Calculations on B11 AgTi (+1.5% equibiaxial strain in (001)) with PBE yield a lattice strain perpendicular to the (001) planes of -1.680 %.

With PBE, we obtain for SiO2 (P6222) (+3% biaxial strain in the (0001) plane, other dimensions held) a mean nearest-neighbour (NN) spacing of 1.647 Å, a minimum first-shell coordination distance d<sub>min</sub> of O of 1.647 Å and a distance from O to its farthest first-shell neighbor of 1.647 Å.

With PBE, we obtain for Ga<sub>2</sub>N<sub>3</sub>Y (#71) an electron effective mass m* of 0.10 m_e.

With r²SCAN+rVV10, we obtain for ReSSe (#187) (at the lattice parameters of WSSe) a magnetic moment of 0.20 μB/atom.

With B3LYP, we obtain for In2AlAs3 (P3m1) a theoretical lowest direct bandgap of 1.301 eV.

With r²SCAN, we obtain for HfIr<sub>2</sub>Si<sub>4</sub>Ti (#6) (pressure: 3 GPa) a density of states N(E) averaged over approximately E<sub>F</sub> ± 0.2 eV of 0.489 states/eV per atom.

With AM05, we obtain for O<sub>4</sub>SiSn (#216) a wavenumber of the lowest-lying optical phonon at the Brillouin zone centre (negative if imaginary) of -150.4 cm^-1.

Calculations on Ru2Ni2Cu (C2/m) (-1.6% biaxial strain in the (100) plane) with PBEsol yield a unit cell dimension a of 8.565 Å, a unit cell dimension b of 2.540 Å, a cell length c of 6.147 Å, a ρ<sub>calc</sub> of 10.87 g/cm³, a mean nearest-neighbour (NN) spacing of 2.473 Å and a minimum first-shell coordination distance d<sub>min</sub> of Ni of 2.439 Å.

With PBEsol, we obtain for a sheet of Sn3Se5S (+3% biaxial strain in its plane) a mean nearest-neighbour (NN) spacing of 2.685 Å, a vertical distance between the top and bottom atoms of 3.114 Å, a minimum first-shell coordination distance d<sub>min</sub> of Sn of 2.624 Å and a distance from Sn to its farthest first-shell neighbor of 2.747 Å.

With LDA, we obtain for Ge<sub>3</sub>Sn (#156) a volume per atom of 24.5 Å3/atom.

Calculations on CoNiSi<sub>4</sub> (#123) (+3% equibiaxial strain in (001)) with GFN1-xTB (tight binding) yield a volume per atom of 14.5 Å3/atom.

With rVV10, we obtain for YGe2SbTe5 (P3m1) (remark: without LO-TO splitting) a top zone-centre optical mode of 179 cm^-1.

Calculations on CuIn<sub>2</sub>Sn<sub>3</sub> (#194) with PBEsol yield a ΔH<sub>f</sub> of 0.03 eV per atom.

With HSE06@PBE, we obtain for AlGaInN<sub>3</sub> (#8) (71% unlike-species pairs, Cm ordering) a theoretical VBM–CBM gap of 2.42 eV.

With PET-MAD-S 1.6 (machine-learned potential), we obtain for Ga<sub>2</sub>In<sub>3</sub>P<sub>5</sub> (#119) ([100] axis strained by +2.4%, remaining dimensions unchanged) an E<sub>strain</sub> of 5.213 meV/atom and an axial stress under uniaxial loading (tensile positive) of 2.925 GPa.

Calculations on an isolated sheet of lead monoselenide with PET-OMAD-S (machine-learned potential) yield an in-plane ⟨Y<sub>2D</sub>⟩ of 16.51 N/m.